First-principles data

Measurements on Sb2Se3 (orthorhombic, Pnma) find a Debye temperature of 240 K. We ran r2SCAN+rVV10 on rhombohedral Sb$_{2}$Se$_{3}$ and found that its average phonon wavenumber is 105 cm^-1, its Debye temperature θ$_{D}$ from the average phonon frequency is 201 K, its largest gap in the vibrational density of states (VDOS) is 0 cm^-1, its vibrational zero-point energy is 19.5 meV per atom and its constant-volume specific heat (Cv, 298 K) is 0.253 J g⁻¹ K⁻¹.
When sodium cadmium chloride (Na$_{2}$CdCl$_{4}$) (space group Pbam) is calculated with r2SCAN, the first moment of the normalized sodium partial phonon density of states is 135 cm^-1, the first moment of the normalized cadmium partial phonon density of states is 99 cm^-1 and the first moment of the normalized chlorine partial phonon density of states is 151 cm^-1.